Within HSE06 hybrid DFT, Au substituting for Ir (next to 3 In and 6 Y) in Y3Ir2In4 (space group P-6) (25% Au) is found to have a density of electronic states g(E) within roughly 0.4 eV on either side of the Fermi level of 0.394 states/eV per atom.

Within HSE06 hybrid DFT, MgLa$_3$In$_{12}$ (space group No. 123) is found to have a density of electronic states g(E) within roughly 0.4 eV on either side of the Fermi level of 0.357 states/eV per atom.

SrCuGe (110) (space group No. 109) (12.1 Å thick layer) was studied in HSE06 hybrid DFT, where its WF equals 3.37 eV.

A neutral $\mathrm{O_{i}}$ center in MoIr$_2$Al$_8$ (space group No. 71) (supercell size: 44 atoms) was studied in DFT (PBEsol), where its density of electronic states g(E) within roughly 0.4 eV on either side of the Fermi level equals 0.252 states/eV per atom.